first intermediate in the aqueous oxidation of the Si-C bond of SiF3-CH2SiH3 (a cluster model of SiC or SiCO) by HO2⁻, 3 further explicit waters, etchant at 1 mol/L, multistep oxidation; at this point: adduct / ωB97M-V/SMD//B3LYP-D4 / WBI(Si–C_leaving) 0.74 / IAO charge on the central Si atom 1.91 e / leaving C atom charge (IAO) -1.12 e / Si-O WBO (newly formed bond) 0.52
the intermediate in the aqueous cleavage of the Si-C bond of SiF3-CH2Si(OH)3 (a cluster model of SiC or SiCO) by water, 3 further explicit waters, in pure water, associative path; at this point: adduct / ωB97M-V/SMD//B3LYP-D4 / WBI(Si–C_leaving) 0.76 / IAO charge on the central Si atom 1.94 e / leaving C atom charge (IAO) -1.20 e / Si-O WBO (newly formed bond) 0.55